Crystal  Symmetry  Case  Theory  E_vac − E_CBM [eV]
HfZr2Se6  C2/m, no. 12  two-dimensional crystal, layer number N = 1  HSE06@PBE  4.70